DFT results

With DFT-PBE, we obtain for Ge5C3 [P-43m, cubic] a highest zone-centre vibration of the computed cell of 585.3 cm⁻¹. With MACE-MPA-0 (machine-learned potential), we obtain for CrCsAs2Te7 [C2, monoclinic] a highest zone-centre vibration of the computed cell of 222.9 cm⁻¹. With DFT-PBE, we obtain for PdAgNaH4 [I-4m2, tetragonal] a highest zone-centre vibration of the computed cell of 1793 cm⁻¹. With GFN1-xTB (tight binding), we obtain for SiGe7 [P-43m, cubic] a highest zone-centre vibration of the computed cell of 305.3 cm⁻¹ and an energy of mixing from Si and Ge in the Fd-3m structure of -18.92 meV/atom.